DFT results

Within LAK on r2SCAN geometries, an H atom (neighbours Zn at 1.70 Å (which has 3 O), Zn at 1.73 Å (3 O); nearest O at 2.63 and 2.65 Å) with the most spin in its sphere at interstitial H (charge 0; as H on metal; nearest metals Zn at 1.7 Å, Zn at 1.7 Å, Ga at 3.1 Å, Ga at 3.2 Å and Zn at 3.4 Å) in non-crystalline InGaZnO4 (remark: a learned potential made the glass; the structure isn't a minimum in HSE06; this form is never the stable one in HSE06) is found to have an isotropic ¹H hyperfine coupling of 378 MHz, a principal ¹H hyperfine value (smallest in size) of 376 MHz, a principal ¹H hyperfine value (middle in size) of 378 MHz and a principal ¹H hyperfine value (largest in size) of 379 MHz.